rhombohedral InAlRaBr6 (space group R3, no. 146) by rVV10 -> energy of mixing from RaIn2Br6 and RaAl2Br6 in the R3 structure -9.491 meV/atom